First-principles data

Task: estimate the ωB97M-V/SMD//B3LYP-D4 result for the Si-Si bond-breaking attack of OH⁻(aq) on the SiH2(SiH3)-SiH3 cluster model of silicon (associative pathway, 6 additional explicit waters, etchant concentration 1 mol/L) (remark: this method missed its lab check).
Answer: electronic energy of the product complex relative to the separated reactants -120.3 kJ/mol

Q: What does ωB97M-V/SMD//B3LYP-D4 give for the aqueous cleavage of the Ge-O bond of Ge(GeH3)(OH)2-OGeH3 (a cluster model of germanium's native oxide) by HF with H3O⁺ (3 more waters included explicitly, 1 mol dm⁻³ etchant with its components already associated, proceeds associatively) (remark: this method missed its lab check)?
A: The electronic energy of the product complex relative to the separated reactants is -76.9 kJ/mol.

Task: estimate the ωB97M-V/SMD//B3LYP-D4 result for H3PO4-mediated Ta–O bond scission in the Ta2O5 model cluster TaO(OH)2-OTaO(OH)2 in water (extra explicit waters: 2, etchant: 1 M, path: new group binds to the metal first) (remark: this method missed its lab check; includes the metal's uptake of water; the metal may hold too few waters; forms with a further bridge, which can be much lower, were left out).
Answer: electronic energy of the product complex relative to the separated reactants -130.6 kJ/mol

Q: What does ωB97M-V/SMD//B3LYP-D4 give for aqueous-phase HO2⁻ oxidation of the Si-H bond, with SiH2(NH2)-H as a cluster model of hydrogen-rich nitride or polysilazane (explicit solvation by 3 extra waters, 1 molar etchant, oxidation in more than one elementary step) (remark: this method missed its lab check)?
A: The electronic energy of the product complex relative to the separated reactants is -497.3 kJ/mol.

Task: estimate the ωB97M-V/SMD//B3LYP-D4 result for the reaction of the F⁻ anion with the silicon nitride model compound Si(NH2)3-NH2 to break the Si–N bond under aqueous conditions (associative pathway, 2 additional explicit waters, etchant concentration 1 mol/L) (remark: this method missed its lab check).
Answer: electronic energy of the product complex relative to the separated reactants -72.5 kJ/mol